Pb diffusion along the Σ5 (310)[001] symmetric tilt grain boundary in fcc Rh / r²SCAN (remark: this method missed its lab check) / diffusion barrier of the Pb_RhV_Rh pair along [001] 1.57 eV / diffusion barrier of the Pb_RhV_Rh pair along [1-30] 1.77 eV / Pb interstitial(cy) migration barrier along [001] 1.47 eV